DFT results

Calculations on the reaction HfCl4 → HfCl3* + Cl* at a full inhibitor layer of (dimethylamino)trimethylsilane (bound by SiMe3(NMe2) + H* → SiC3H9* + C2H7N; 2.8 per nm²) on native cobalt oxide, modelled as wurtzite CoO(0001) with 5.7 bridging OH/nm² (1.40 nm² cell, gas at 10 Pa) with transition-state theory on r2SCAN+rVV10 (remark: not checked against measurements; with estimated vibrations) yield a base-10 logarithm of the Arrhenius A factor for reaction from the adsorbed precursor state in s⁻¹ at 250 °C of 11.7 and a log10 of the rate constant from the adsorbed state in s⁻¹ at 250 °C of -1.9. With r2SCAN+rVV10, we obtain for the reaction [C6H6N]* + GaCl3 → Cl* + [C6H6N]GaCl2 at a full inhibitor layer of aniline (bound by aniline → C6H6N* + ½ H2; 4.5 per nm²) on clean TiN(100) surface (1.78 nm² cell) (remark: not checked against measurements; an unconfirmed saddle; its electronic state is in doubt) an energy barrier with respect to the adsorbed state of 1.51 eV. With transition-state theory on optB88-vdW//r2SCAN+rVV10, we obtain for GaCl3 adsorbed on amorphous HfO2 with 6.7 OH per nm² (1.19 nm² cell, gas at 10 Pa) (remark: not checked against measurements; includes a surface proton's move; one patch of a glass that a learned potential made) a log10 of the equilibrium fractional coverage by the intact molecule at 250 °C, ignoring reactions of 0.0. Calculations on the reaction O-[C3H9Si]* + Hf(NMe2)4 → O-Hf(NMe2)3* + [C3H9Si]NMe2 (Hf(NMe2)4 = tetrakis(dimethylamido)hafnium) at a full inhibitor layer of (dimethylamino)trimethylsilane (bound by SiMe3(NMe2) + H* → SiC3H9* + C2H7N; 3.4 per nm²), less one molecule per cell, on Si(100)-(2×1), with one OH and one H on each dimer, and every OH on the same side of the row (1.18 nm² cell) with HSE06-D3(BJ)//r2SCAN+rVV10 (remark: not checked against measurements) yield an energy of the adsorbed products relative to the separated reactants of 0.37 eV.